Calculated properties

formula	space group	functional	net spin moment [μB per atom]
LiOsMoO6	P1	r2SCAN	0.0